DFT results

Crystal	Symmetry	System	Functional	Calculated band gap [eV]
BiMn<sub>2</sub>Na<sub>3</sub>O<sub>6</sub>	C2	+2.25% biaxial strain in the (001) plane, other dimensions held	EV93	1.18